{"formula": "Sc2InS (scandium indium sulfide)", "case": "thin (11-20)-oriented layer, film thickness ~9 Å, plane indexed on the ordered lattice, O replacing the outermost S atoms", "xc": "HSEsol", "density of states within about 0.2 eV of the Fermi level [states/eV per atom]": 0.474}
{"formula": "Sc2BiS", "sg": "R-3m", "case": "(11-20) surface, 3.8 Å film", "xc": "HISS", "work function [eV]": 3.6}
{"formula": "FePt6Cu", "sg": "P4/mmm", "xc": "PBEsol", "lattice constant a [Å]": 3.855, "lattice constant c [Å]": 7.663}
{"formula": "Cs2AgRhF6", "sg": "Fm-3m", "case": "(110) surface, 6.2 Å film", "xc": "PBEsol", "surface energy [J/m²]": 0.4}
{"formula": "intermetallic LaNb2Al4", "sg": "#139", "xc": "PBEsol", "elastic constant C33 [GPa]": 157.3, "elastic constant C44 [GPa]": 46.77, "Poisson's ratio (Hill average)": 0.274, "longitudinal speed of sound in a polycrystal [km/s]": 5.831, "transverse speed of sound in a polycrystal [km/s]": 3.254, "elastic Debye temperature [K]": 405.0}
{"formula": "CoNi3", "sg": "R-3m", "xc": "PBEsol+DMFT", "largest lasting moment of a d shell in the paramagnet [μB]": 0.938, "largest instantaneous moment of a d shell [μB]": 1.656, "mass enhancement of the quasiparticles": 2.251}
{"formula": "intermetallic MgInBi(001) surface", "sg": "#62", "case": "12.8 Å thin film", "xc": "PBEsol", "work function [eV]": 3.9}
{"formula": "intermetallic MgHf2Ir3(101) surface", "sg": "#123", "case": "12.0 Å thin film", "xc": "LDA", "density of states within about 0.2 eV of the Fermi level [states/eV per atom]": 0.482}